α-cristobalite SiO2(101) with 4.9 single silanols per nm², band of the Hf-O stretch of OH bonded to Hf (mixed with the motion of the slab's own bonds; the highest in wavenumber of 3 such; one mode per cell) at the reacting site before the step Hf-O-H* + SiH(NMe2)3 → Hf-O-SiH(NMe2)2* + HNMe2 (earlier: HfCl4 binds at O-H and loses Cl as HCl, then H2O replaces the grafted group's Cl with OH, releasing HCl (three times)), 1.6 nm² cell
functional: r2SCAN+rVV10
mean length of the stretching bonds: 1.916 Å
Cartesian force constant between the bond's two atoms (along the bond): 25.1 eV/Å²